When the gas-phase dissociative electron attachment e⁻ + InH2(iPr) → InH2 + iPr⁻ is calculated with ωB97M-V//ωB97X-D3(BJ) (remark: not checked against measurements), the thermochemical threshold energy at 0 K is 2.59 eV. We ran ωB97X-D3(BJ) on gaseous SbClBr⁺ (singlet, cation of: bromochloroantimony) and found that its Sb-Cl distance is 2.243 Å, its Sb-Br distance is 2.376 Å and its Br-Sb-Cl angle is 100 degrees. We ran transition-state theory on r2SCAN+rVV10 on the reaction [C2H5O]* + MoO2Cl2 → Cl* + [C2H5O]MoO2Cl at a full inhibitor layer of ethanol (bound by EtOH + OH* → C2H5O* + H2O; 3.4 per nm²), less one molecule per cell, on OH-terminated amorphous SiO2 (4.1 OH nm⁻²) (in-plane cell area 1.45 nm², pressure of the gas 10 Pa) (remark: not checked against measurements; one patch of a glass that a learned potential made; the slab has a lower form; with estimated vibrations) and found that its log10 of the prefactor of the reaction from the adsorbed state in s⁻¹ (400 °C) is 13.2 and its log10 of the rate constant of the reaction from the adsorbed state in s⁻¹ (400 °C) is 3.7. We ran DFT-HSE06 on interstitial O in non-crystalline Ga-Zn oxide of metal ratio Ga:Zn = 5:1 (at a site where it rests at charge 0 as a peroxide ion, with O bonded to Ga at 1.87 Å, and O bonded to Ga at 1.87 Å, Ga at 2.11 Å) (remark: a learned potential made the glass; not checked against measurements, and a related check on crystals missed; one site in one model; includes a lasting rearrangement of the glass) and found that its transition level above valence band (0/-2) is 1.73 eV. We ran r2SCAN on HSE06 geometries on nitrogen on the oxygen site neighboring nitrogen on the oxygen site in B4 zinc monoxide (charge +1, spin 1/2, about C1 symmetry, nucleus: Zn with 3 O at 1.95 to 2.00 Å and 1 Zn at 2.57 Å, 5.25 Å from the atom with the most spin) (remark: this charge is never the stable one; the isotropic part lacks core polarization) and found that its isotropic ⁶⁷Zn hyperfine coupling a is 37.3 MHz and its axial ⁶⁷Zn hyperfine coupling b (A∥ = a + 2b) is 0.86 MHz. We ran r2SCAN+rVV10 on the reaction Ru(EtCp)2 → C14H17Ru* + H* (by C-H scission; Ru(EtCp)2 = bis(ethylcyclopentadienyl)ruthenium) at a full inhibitor layer of acetic acid (bound by AcOH → C2H3O* + O* + ½ H2; 3.9 per nm²), less one molecule per cell, on clean Mo(110) surface (supercell area of 1.54 nm²) and found that its Bader charge of the reacting Mo atom at the transition state is 0.61 e, its Bader charge of the reacting C atom at the transition state is -0.35 e and its Bader charge of the reacting H atom at the transition state is -0.21 e. We ran RPBE//rev-vdW-DF2 on TiI3 adsorbed on Al-terminated γ-TiAl(110) (remark: the same calculation in rev-vdW-DF2 missed its lab check on binding energies) and found that its harmonic free energy of adsorption at 10 Pa (200 °C) is -0.45 eV, its harmonic free energy of adsorption at 10 Pa (300 °C) is -0.16 eV and its harmonic free energy of adsorption at 10 Pa (400 °C) is 0.12 eV. When a Ga atom (bonded to 4 O; 3.79 Å from the defect) at an O vacancy holding two H (charge +2; as one H on metal and a hydroxyl; the missing O was bonded to 2 Ga and 1 Zn; nearest metals Ga at 1.9 Å, Ga at 1.9 Å, Zn at 2.6 Å, In at 3.6 Å and Ga at 3.8 Å) in low-density a-InGaZnO4 model with ρ = 5.24 g·cm⁻³ is calculated with DFT-r2SCAN (remark: not checked against measurements; a learned potential made the glass; without the cell's charged background, about 0.2 eV higher per unit of positive charge; with the core hole its sign may differ), the initial-state Ga 1s binding-energy shift (relative to its element's mean in the defect-free film) is 0.29 eV and the initial-state Ga 1s binding-energy shift (relative to the same atom without the defect) is 0.04 eV. We ran r2SCAN+rVV10 on a coherently strained Os film on clean W-terminated WC(0001) and found that its biaxial misfit strain (positive if stretched) (against its own hcp (0001)) is 6.5 %. When As on N's site at the I2 stacking fault on (0001) in InN (space group P63mc) (charge 0) is calculated with PBEsol on r2SCAN geometries (remark: not checked against measurements), the segregation energy (on the site nearest the fault plane, negative if bound) is -0.123 eV. We ran DFT-r2SCAN on hydrogen at an interstitial site neighboring phosphorus on the sulfur site in 2H-moly disulfide (space group P6_3/mmc) (2H polytype, at the measured lattice, charge 0, C3v symmetry, local vibrational mode: the 2nd highest of 2, a bend or wag of H across its bond to P, 2-fold degenerate) and found that its harmonic wavenumber is 590 cm-1 and its harmonic wavenumber (from the fewer displacements used to compare functionals) is 592 cm-1. When rutile TiO2 with 2 Sc_Ti and 1 V_O per 8-f.u. cell (lowest arrangement found, (110) film clamped to the lattice of RuO2, space group Imm2, the ideal rutile cell's axes a ≤ b) is calculated with DFT-PBEsol (remark: the same calculation in PBEsol on the r2SCAN+rVV10 structure missed its lab check; for one orientation of the dopants), the optical permittivity along a is 5.62, the optical permittivity along b is 5.62 and the optical permittivity along c is 6.24.